Calculated properties

We ran ωB97X-D3(BJ) on gaseous Hf(OSi(CH3)(OSiH3)2)(CH3)2Cp and found that its permanent electric dipole moment (μ) is 0.93 D.
When gaseous Mo(C11H14)(CO)3 (C11H14 has SMILES CC1Cc2ccccc2C1C) (from the crystal with space group P212121, 4 formula units per primitive cell, hypothetical packing copied from the Cr analogue) is calculated with rev-vdW-DF2, the net dipole moment is 7.05 D and the average Mo–C bond length is 2.234 Å.
We ran scalar-relativistic r²SCAN on the isolated neutral Cl–Pd diatomic system (lowest electronic state found, positive if the Pd end is positive) and found that its dipole moment function μ(R) at R = 2 Å is 3.71 D.
When gaseous SiMe(OEt) (name: ethoxo(methyl)silicon) is calculated with ωB97M-V without VV10//ωB97X-D3(BJ), the magnitude of the dipole moment is 0.82 D.